formula & space group & system & theory & remark & result & observed \\
\hline
ZrTl$_{4}$Te$_{4}$ & #12 & - & HSE06 & - & calculated band-gap energy 0.89 eV & - \\
chalcopyrite ZnSiP2 & I-42d & - & LDA & - & second-order elastic constant C$_{44}$ 76.35 GPa; Poisson's ratio (Hill) 0.248; longitudinal acoustic velocity (polycrystalline average) 7.083 km s⁻¹; isotropic aggregate V$_{S}$ 4.101 km s⁻¹; Debye characteristic temperature from elastic data 514.1 K & Debye temperature = 445 K (chalcopyrite, calorimetric, 0 K value, low-temperature specific heat) \\
hexagonal Gd$_{2}$O$_{3}$ & #164 & Sc$_\text{Gd}$, 1 in 12 & r2SCAN & - & total spin moment per cell 77 Bohr magnetons; maximum local spin moment 6.751 Bohr magnetons & - \\
Cu$_{5}$P$_{2}$ & #72 & - & r2SCAN & - & volume 12.4 A^3/atom & - \\
PdPt$_{2}$Co$_{5}$ & #139 & Fe$_\text{Co}$ (next to 6 Co, 2 Pd and 4 Pt), 1 in 20 & r2SCAN+rVV10 & - & density of states N(E) averaged over approximately E$_{F}$ ± 0.4 eV 0.812 states/eV per atom; spin polarisation in the vicinity of the Fermi level -68.05 %; maximum local spin moment 3.300 Bohr magnetons & - \\
AuPd$_{5}$Sr$_{8}$ & #82 & Ag$_\text{Pd}$ (site 1 of 2), 20% Ag & vdW-DF-cx & - & density of states N(E) averaged over approximately E$_{F}$ ± 0.4 eV 0.479 states/eV per atom & - \\
CuPt & #26 & Al$_\text{Pt}$ (next to 9 Cu and 3 Pt), 1 in 12 & HSE12 & - & density of states N(E) averaged over approximately E$_{F}$ ± 0.4 eV 0.311 states/eV per atom & - \\
W$_{7}$Ti$_{2}$ & #164 & - & r2SCAN+SOC & - & density of states N(E) averaged over approximately E$_{F}$ ± 0.4 eV 0.685 states/eV per atom & - \\
IrTiSi & #62 & Ir$_\text{Si}$[0], 24-atom cell & r2SCAN+D3(BJ)-ATM & - & density of states N(E) averaged over approximately E$_{F}$ ± 0.4 eV 0.576 states/eV per atom & - \\
NiCoIn$_{2}$Sb$_{2}$ & - & (11-20)-oriented slab, about 9 Å thick ({110} on the underlying cubic axes) & optPBE-vdW & - & calculated band-gap energy 0.00 eV & - \\
TaSc$_{2}$C$_{2}$ & #15 & - & PBEsol & - & density of states N(E) averaged over approximately E$_{F}$ ± 0.4 eV 0.438 states/eV per atom; Voigt–Reuss–Hill shear modulus 112.6 GPa; Hill-averaged Young's modulus 270.3 GPa; Poisson's ratio (Hill) 0.201; longitudinal acoustic velocity (polycrystalline average) 6.600 km s⁻¹; isotropic aggregate V$_{S}$ 4.039 km s⁻¹ & - \\
PdPt$_{3}$Co$_{4}$ & #123 & - & r2SCAN & - & density of states N(E) averaged over approximately E$_{F}$ ± 0.4 eV 0.846 states/eV per atom; spin polarisation in the vicinity of the Fermi level -64.93 %; maximum local spin moment 2.171 Bohr magnetons & - \\
HP2-SiS$_{2}$ & - & Re$_\text{Si}$ (site 3 of 3), 1 in 12 & PBEsol & - & total spin moment per cell 1 Bohr magnetons; maximum local spin moment 0.462 Bohr magnetons & - \\
CdPb$_{4}$S$_{3}$Se$_{2}$ & #160 & (11-20) slab, 4.2 Å film & HSE06 & - & calculated band-gap energy 2.52 eV & - \\
Ir$_{3}$Cr & #221 & - & PBEsol+DMFT & - & largest paramagnetic-state d-shell local moment at long times 0.996 Bohr magnetons; largest equal-time local magnetic moment of any d shell 2.251 Bohr magnetons & - \\
Ta$_{5}$B$_{2}$P & #69 & - & r2SCAN & - & unit-cell edge length a 8.722 Å; b 8.723 Å; cell parameter along the c axis 11.47 Å & - \\
BiInTlLaSe$_{4}$ & #10 & - & SOGGA11 & - & Voigt–Reuss–Hill shear modulus 18.41 GPa; Hill-averaged Young's modulus 46.05 GPa; Poisson's ratio (Hill) 0.251; longitudinal acoustic velocity (polycrystalline average) 2.834 km s⁻¹; isotropic aggregate V$_{S}$ 1.635 km s⁻¹; Debye characteristic temperature from elastic data 174.7 K & - \\
Co$_{2}$LaAsN & #63 & (100) slab, 5.6 Å film & r2SCAN & - & density of states N(E) averaged over approximately E$_{F}$ ± 0.2 eV 0.536 states/eV per atom; spin polarisation in the vicinity of the Fermi level -8.35 %; maximum local spin moment 1.256 Bohr magnetons & - \\
Ni$_{3}$IrY$_{2}$ & #166 & Au$_\text{Ir}$, 1 in 4 & MS-PBEl & - & density of states N(E) averaged over approximately E$_{F}$ ± 0.4 eV 0.769 states/eV per atom & - \\
W$_{3}$TaS$_{8}$ & #44 & V$_\text{W}$[0] (site 2 of 2), 24-atom cell & optB88-vdW & - & density of states N(E) averaged over approximately E$_{F}$ ± 0.4 eV 0.230 states/eV per atom & - \\
Mg2PdSn2 & I41/amd & (001) surface, 4.9 Å film & r2SCAN & - & surface energy per unit area 0.79 J/m^2 & - \\
Y$_{2}$SiSe & #166 & (11-20) slab, 10.1 Å film & r2SCAN & - & density of states N(E) averaged over approximately E$_{F}$ ± 0.2 eV 0.517 states/eV per atom & - \\
GaMnGe & #139 & (001) slab, 11.5 Å film & MACE-MPA-0 (machine-learned potential) & - & surface energy per unit area 1.03 J/m^2 & - \\
Ga$_{2}$ZnY & #123 & V$_\text{Y}$[0], 32-atom cell, from the pure elements & PBEsol & - & E$_{form}$ 3.26 eV & - \\
Zn$_{3}$MgSr$_{4}$ & #25 & Zr$_\text{Sr}$ (next to 7 Zn), 1 in 16 & r2SCAN & - & unit-cell edge length a 4.379 Å; b 4.698 Å; cell parameter along the c axis 12.54 Å; mean distance between the dopant and its 7 nearest neighbours 3.027 Å; relative variation of the volume per atom -3.317 % & - \\
Sn$_{3}$SrBa$_{4}$O$_{12}$ & #229 & Sr$_\text{Ba}$[0], 40-atom cell, from the pure elements & r2SCAN & - & E$_{form}$ 0.42 eV & - \\
Ba3In2BiSb3 & Cm & - & AM05 & doubtful: it includes the strain energy of another functional's geometry & heat of formation -0.76 eV per atom & - \\
CoPtNi3Al5 & P4mm & - & r2SCAN & - & density of states N(E) averaged over approximately E$_{F}$ ± 0.4 eV 0.442 states/eV per atom & - \\
SnGeSeTe & #160 & (010) slab, 6.3 Å film & PET-MAD-S 1.6 (machine-learned potential) & - & surface energy per unit area 0.42 J/m^2 & - \\
Sn$_{3}$SiGe$_{4}$ & #25 & Sb$_\text{Sn}$ (next to 2 Ge and 2 Sn), 1 in 12 & PBEsol & - & density of states N(E) averaged over approximately E$_{F}$ ± 0.4 eV 0.189 states/eV per atom & - \\
GaZnNO & #26 & (010) slab, 16.7 Å film & r2SCAN & - & E$_{vac}$ − E$_{CBM}$ 4.52 eV & - \\
graţianite (Bi$_{2}$MnS$_{4}$) & - & V$_\text{Bi}$[0] (6-fold site), 28-atom cell & LDA & not the ground state & total spin moment per cell 17 Bohr magnetons; maximum local spin moment 4.366 Bohr magnetons & - \\